diamond cubic Si [Fd-3m], S on Si's site next to Sn on Si's site, charge 0, atom: S with 3 Si at 2.43 to 2.45 Å and 1 Sn at 2.63 Å, part of the defect by r²SCAN ΔSCF (remark: such values missed their lab check, which had only other elements; one k-point can split like atoms by about 0.3 eV) → initial-state contribution to the S 2p core-level shift relative to substitutional S on the Si site in charge state 0 -0.14 eV